Computed values

According to r2SCAN, TiNbAl (Pnma) has a Drude plasma frequency of 2.36 eV, a r.m.s. Fermi speed of 2.13 ×10⁵ m/s, a figure of merit ρ0λ of 20.0 ×10⁻¹⁶ Ω m², a smallest intraband plasma frequency of 2.13 eV, a largest principal plasma frequency of 2.60 eV and a ρ × λ (best axis) of 17.5 ×10⁻¹⁶ Ω m².